[DFT-PBE] theta-TaN: frequency of the lowest Γ-point optical mode (negative values denote imaginary frequencies) = 509.8 cm-1
[PBE+D3(BJ)] cinnabar (HgS) (P3_221), -1.5% biaxial strain in the (10-10) plane: frequency of the lowest Γ-point optical mode (negative values denote imaginary frequencies) = 34.91 cm-1
[DFT-PBEsol] AgK5S3 (P-62m): frequency of the lowest Γ-point optical mode (negative values denote imaginary frequencies) = 32.30 cm-1
[DFT-r2SCAN] PbZnSeTe (R3m): frequency of the lowest Γ-point optical mode (negative values denote imaginary frequencies) = 24.43 cm-1
[DFT-PBE] Ta3HfC4 (Pm-3m), +3% biaxial strain in the (111) plane: frequency of the lowest Γ-point optical mode (negative values denote imaginary frequencies) = 123.3 cm-1
[r2SCAN+D3(BJ)] WSeTe (P-3m1), +2% biaxial strain in the (0001) plane, other dimensions held: frequency of the lowest Γ-point optical mode (negative values denote imaginary frequencies) = 20.33 cm-1
[DFT-PBEsol] MgCl2, atomically thin sheet: frequency of the lowest Γ-point optical mode (negative values denote imaginary frequencies) = 154.6 cm-1
[DFT-PBEsol] SnAl3Ni4 (Im-3m): frequency of the lowest Γ-point optical mode (negative values denote imaginary frequencies) = 88.37 cm-1
[SevenNet-0 (machine-learned potential)] Zn3SeTe2 (P3m1): frequency of the lowest Γ-point optical mode (negative values denote imaginary frequencies) = 24.07 cm-1
[PET-OMat-S (machine-learned potential)] Na3As-type Na3Sb, +2% uniaxial strain along [1-100]: frequency of the lowest Γ-point optical mode (negative values denote imaginary frequencies) = 39.45 cm-1
[PET-OMAD-S (machine-learned potential)] HfZrTi2N4 (Cmmm): frequency of the lowest Γ-point optical mode (negative values denote imaginary frequencies) = 116.0 cm-1
[SevenNet-l3i5+D3(BJ) (machine-learned potential)] InYO3 (R32): frequency of the lowest Γ-point optical mode (negative values denote imaginary frequencies) = 129.0 cm-1